Calculated properties

Calculations on a neutral Tc-site vacancy (V_{Tc}) in Th₈Tc₃Te₄S (R3̄m, #166) (Tc-rich) with r2SCAN+rVV10 yield a formation energy of the unrelaxed defect of 1.24 eV and a total magnetic moment change ΔM of 0.0 μB.